Calculated properties

a-SiO2 with a surface OH coverage of 4.1 per nm², reaction O-[C3H9Si]* + Hf(MeCp)2Me(OMe) → O-Hf(MeCp)2(OMe)* + [C3H9Si]Me (Hf(MeCp)2Me(OMe) = methoxo(methyl)bis(methylcyclopentadienyl)hafnium) at a full inhibitor layer of (dimethylamino)trimethylsilane (bound by SiMe3(NMe2) + H* → SiC3H9* + C2H7N; 2.8 per nm²), 1.45 nm² supercell, gas pressure 10 Pa / transition-state theory on HSE06-D3(BJ)//r2SCAN+rVV10 (remark: not checked against measurements; from a constrained structure, not a true saddle; one patch of a glass that a learned potential made; the slab has a lower form; with estimated vibrations) / log10 of the rate constant of the reaction from the adsorbed state in s⁻¹ (250 °C): -26.6